DFT results

- alpha-HO4PSr: a search for surface states (r2SCAN) (remark: may differ on a face or cut of like energy) theoretical combined extension of occupied and unoccupied surface states into the gap 0.15 eV, theoretical intrusion of filled surface bands into the bulk gap 0.11 eV, theoretical extension of empty surface states into the gap from the conduction band edge 0.04 eV
- beta-O7Si2Y2 (C2/m): a search for surface states (r2SCAN) theoretical combined extension of occupied and unoccupied surface states into the gap 0.63 eV, theoretical intrusion of filled surface bands into the bulk gap 0.47 eV, theoretical extension of empty surface states into the gap from the conduction band edge 0.16 eV
- tetragonal Ca4CdO5 (I4/m): a search for surface states (r2SCAN) (remark: may differ on a face or cut of like energy) theoretical combined extension of occupied and unoccupied surface states into the gap 0.24 eV, theoretical intrusion of filled surface bands into the bulk gap 0.01 eV, theoretical extension of empty surface states into the gap from the conduction band edge 0.22 eV
- orthorhombic AlCuTe2 (Pmc21): a search for surface states (r2SCAN+rVV10) theoretical combined extension of occupied and unoccupied surface states into the gap 0.00 eV, theoretical intrusion of filled surface bands into the bulk gap 0.00 eV, theoretical extension of empty surface states into the gap from the conduction band edge 0.00 eV
- melilite-type Ba2Ge2MgO7: a search for surface states (r2SCAN) (remark: may differ on a face or cut of like energy) theoretical combined extension of occupied and unoccupied surface states into the gap 0.65 eV, theoretical intrusion of filled surface bands into the bulk gap 0.65 eV, theoretical extension of empty surface states into the gap from the conduction band edge 0.00 eV
- trigonal As2Mg2Sr (P-3m1): a search for surface states (r2SCAN) theoretical combined extension of occupied and unoccupied surface states into the gap 0.00 eV, theoretical intrusion of filled surface bands into the bulk gap 0.00 eV, theoretical extension of empty surface states into the gap from the conduction band edge 0.00 eV
- orthorhombic BeN4Si2Zn (Pmn21): a search for surface states (r2SCAN) theoretical combined extension of occupied and unoccupied surface states into the gap 1.18 eV, theoretical intrusion of filled surface bands into the bulk gap 0.10 eV, theoretical extension of empty surface states into the gap from the conduction band edge 1.08 eV
- MgAl2As2Te (Cmc21): a search for surface states (r2SCAN) theoretical combined extension of occupied and unoccupied surface states into the gap 0.27 eV, theoretical intrusion of filled surface bands into the bulk gap 0.00 eV, theoretical extension of empty surface states into the gap from the conduction band edge 0.27 eV
- chalcopyrite BeGeN2: a search for surface states (r2SCAN) (remark: may differ on a face or cut of like energy) theoretical combined extension of occupied and unoccupied surface states into the gap 1.31 eV, theoretical intrusion of filled surface bands into the bulk gap 0.37 eV, theoretical extension of empty surface states into the gap from the conduction band edge 0.94 eV
- tetragonal BaCdTe2 (I4/mcm): a search for surface states (r2SCAN+rVV10) (remark: may differ on a face or cut of like energy) theoretical combined extension of occupied and unoccupied surface states into the gap 0.00 eV, theoretical intrusion of filled surface bands into the bulk gap 0.00 eV, theoretical extension of empty surface states into the gap from the conduction band edge 0.00 eV
- orthorhombic GeMg2O4 (Pnma): a search for surface states (r2SCAN) theoretical combined extension of occupied and unoccupied surface states into the gap 0.17 eV, theoretical intrusion of filled surface bands into the bulk gap 0.09 eV, theoretical extension of empty surface states into the gap from the conduction band edge 0.07 eV
- zinc-blende AlAs (F-43m): a search for surface states (r2SCAN+rVV10) theoretical combined extension of occupied and unoccupied surface states into the gap 0.47 eV, theoretical intrusion of filled surface bands into the bulk gap 0.00 eV, theoretical extension of empty surface states into the gap from the conduction band edge 0.47 eV